DFT results

Task: estimate the LDA result for Rh5PtB6 [#155].
Answer: electronic density of states near the Fermi level (within about 0.4 eV) 0.239 states/eV per atom